Simulation summary

orthorhombic Zn$_{2}$FeHf in Cmcm by r²SCAN -> N(E$_{F}$) with SOC 0.61 per eV per atom, E$_{coh}$ with spin-orbit coupling 3.45 eV per atom
Sr3Ag6Sb5 in Pmmn by r2SCAN+rVV10 -> formation energy from the elements -0.53 eV per atom
beta-AgMgSb by r²SCAN -> formation energy from the elements -0.24 eV per atom
Na2B2S7 in C2/c by r²SCAN -> electron DOS mass m$_{de}$ 2.4 m0, conduction-band effective DOS at 300 K 9.2e+19 per cm³, energy separation to the next conduction band 0.17 eV, hole effective mass m$_{h}$* 2.2 m0, valence-band density-of-states effective mass 2.2 m0, effective DOS N$_{v}$ (T = 300 K) 8.4e+19 per cm³
NaCrF4 in P21/c by r2SCAN+U -> hull distance 0.0 meV atom⁻¹, ρ$_{calc}$ 3.37 g cm⁻³
tetragonal PdVTa$_{6}$ in I4/mmm by r²SCAN -> d(log moment)/d(log volume) 10.2, hydrostatic bulk modulus 197 GPa
EuPtGe3 in I4mm by r²SCAN -> Eu 5d orbital occupancy per atom 1.7, normalized first moment of the occupied Eu 5d projected density of states about E$_{F}$ -3.97 eV, Eu 4f orbital occupancy per atom 6.8, normalized first moment of the occupied Eu 4f projected density of states about E$_{F}$ -0.46 eV, Pt 5d orbital occupancy per atom 8.9, normalized first moment of the occupied Pt 5d projected density of states about E$_{F}$ -4.30 eV
orthorhombic FeSb in Pmma by r2SCAN+rVV10 -> formation energy from the elements 0.10 eV per atom [experimental value: FeSb (P63/mmc): formation enthalpy = -10 kJ/mol, or -0.052 eV/atom]
trigonal PtRaTeO$_{6}$ in P312 by r2SCAN + SOC -> SOC-corrected r2SCAN band gap 2.43 eV
tetragonal Ga$_{2}$Ru$_{2}$SrB in P4/mmm by r²SCAN -> volume-normalised absorption cross-section of a small spherical particle in water over 400–700 nm 15 μm²/μm³, volume-normalised absorption cross-section of a small spherical particle in water over 700–1350 nm 9.1 μm²/μm³
orthorhombic HgNaCsSe$_{2}$ in Cmme by r2SCAN+rVV10 -> nearest-neighbour bond length d(Hg–Se) 2.45 angstrom, nearest-neighbour bond length d(Na–Se) 2.89 angstrom, nearest-neighbour bond length d(Cs–Se) 3.76 angstrom
C14H34B18CoOS4 in P1 by r2SCAN+rVV10 -> net magnetic moment μ 0.01 Bohr magnetons per atom